Simulation summary

At the revPBE level, a sheet of Ga2TeSe shows an electron affinity of 3.73 eV. According to r²SCAN+D3(BJ), a two-dimensional crystal of SnF₄ (I4/mmm, tetragonal) (3L) has an electron affinity of 6.83 eV. At the vdW-DF2 level, a neutral Hf-on-Pt antisite defect in a sheet of PtZrHfS₆ (periodic cell with 36 atoms) shows an electron affinity of 5.29 eV. According to AM05, a (10-10) film of ZnTe (about 7 Å thick, with Se for the outermost Te) has an electron affinity of 3.79 eV. According to rev-vdW-DF2, a two-dimensional crystal of TlAuI₄ (P2₁/c, monoclinic) (2L) has an electron affinity of 5.69 eV. At the AM05 level, the (112̄0) face of AlGa₄P₅ (R3m, rhombohedral) (7.7-Å-thick slab) shows an electron affinity of 4.19 eV. At the HSE06 level, a sheet of LiBiCl4 (C2/m) (1 layer) shows an electron affinity of 4.33 eV. At the PBEsol level, the (112̄0) face of delafossite InAgO₂ (6.6-Å-thick slab) shows an electron affinity of 4.65 eV. According to r2SCAN, the (010) face of monoclinic ZrLi₂O₃ (13.6-Å-thick slab) has an electron affinity of 2.24 eV. According to PBEsol, the (001) face of tetragonal GeO₂ (5.8-Å-thick slab) has an electron affinity of 5.61 eV. At the PBEsol level, the (100) face of LaTeF (P4/nmm, tetragonal) (10.6-Å-thick slab) shows an electron affinity of 3.11 eV. According to PBE, the (112̄0) face of GaIn₄P₃Sb₂ (R3m, rhombohedral) (6.4-Å-thick slab) has an electron affinity of 4.40 eV. According to PBEsol, the (112̄0) face of Zn₂HgMgS₄ (P3m1, trigonal) (9.8-Å-thick slab) has an electron affinity of 4.16 eV. At the rev-vdW-DF2 level, a sheet of GeBi2SeTe3 (R3m) (1 layer) (remark: doubtful) shows an electron affinity of 4.62 eV. At the PBEsol level, the (111) face of antifluorite Li₂Te (14.9-Å-thick slab) shows an electron affinity of 1.88 eV. According to WC, a two-dimensional crystal of Cr₂ICl₅ (remark: doubtful) has an electron affinity of 5.10 eV. According to PBE, the (11-20) surface of InGaAlAs3 (P3m1) (6.2 Å film) has an electron affinity of 4.67 eV. At the rev-vdW-DF2 level, the (010) face of TaTlS₃ (Pnma, orthorhombic) (6.9-Å-thick slab) shows an electron affinity of 4.13 eV. At the PBEsol level, the (001) surface of HfTiO4 (C2/m) (14.5 Å film) shows an electron affinity of 3.93 eV. According to r2SCAN, the (010) surface of BeZn2S2Se (Imm2) (16.7 Å film) has an electron affinity of 2.87 eV. At the revPBE level, a two-dimensional crystal of GeSb₂Se₄ (R3m, rhombohedral) (1L) (remark: doubtful) shows an electron affinity of 4.77 eV. At the LDA level, the (110) surface of YScInN3 (I4mm) (4.7 Å film) shows an electron affinity of 3.36 eV. At the PBE level, the (100) face of Ge₄S₃Se₅ (C2, monoclinic) (15.3-Å-thick slab) shows an electron affinity of 4.35 eV. At the HSE06 level, a two-dimensional crystal of Janus SnSSe (P3m1, trigonal) (4L) (remark: doubtful: the run may have ended in a false, metastable or unconverged electronic or spin state) shows an electron affinity of 5.56 eV.